Calculated properties

r2SCAN-D4//ωB97X-D3(BJ) gives the gas-phase dissociation CHCl=CHCl → CHCl + CHCl (parent molecule: (Z)-1,2-dichloroethylene) (remark: not checked against measurements; a ground state's spin is unsure) a BDE at 0 K of 6.44 eV.

B3LYP-D4/C-PCM with no outer waters predicts that the WO(O2)3²⁻ ion in water solution (roughly pentagonal bipyramidal, singlet, ligand bound by 6 O; ligand, in any protonation state: peroxide) has a zero-point vibrational energy of 50.0 kJ mol⁻¹ and a W coordination number of 7.

r2SCAN predicts that N segregated to the coincidence interface between Ir(111) and Ti(0001) (most favourable solute site, one atom per 1.02 nm² of interface, 16:13 surface-cell matching, twisted by 13.9°, Ti lattice strained 2.7% and 2.7%) (remark: an idealized interface, with no sites tried inside the Ti; the interface's composition is only metastable; a lower structure may exist) has a distance from the N solute to the nearest Ti atom of 1.86 Å and a V_Voronoi of the N solute of 10.9 Å^3.

r2SCAN gives a substitutional Sn impurity at the Al site in aluminum nitride (defect charge of +1) (remark: such values missed their lab check, which had only other elements) an initial-state Al 2p core-level binding-energy shift relative to the perfect crystal, averaged over 3 atoms 3.1 Å from the defect center of 0.52 eV and an initial-state Al 2p core-level binding-energy shift relative to the perfect crystal, averaged over 7 atoms 3.2 Å from the defect center of 0.51 eV.